First-principles data

We ran BEEF-vdW on rev-vdW-DF2 geometries on an ordered monolayer of the carboxylic acid C7H6O2 (R-COOH → RCOO* + ½ H2, R = phenyl) on bare WC(0001), ending in W (3.9 molecules per nm², 2 per cell) (remark: not checked against measurements) and found that its work function of the uncoated surface is 5.11 eV.
We ran optB88-vdW on rev-vdW-DF2 geometries on an ordered monolayer of the phosphonic acid C8H19O3P (R-PO(OH)2 → RPO3* + H2, R = octyl) on clean Al(111) single-crystal surface (grafting density 4.84 molecules/nm², 1 per simulation cell) (remark: not checked against measurements; noisy by about 0.05 eV) and found that its work function of the uncoated surface is 4.26 eV.
We ran optB88-vdW on rev-vdW-DF2 geometries on an ordered monolayer of the alcohol C8H18O (R-OH → RO* + ½ H2, R = octyl) on bare Ta(110) (3.72 molecules per nm², 2 per cell) (remark: not checked against measurements; noisy by about 0.05 eV) and found that its work function of the uncoated surface is 4.99 eV.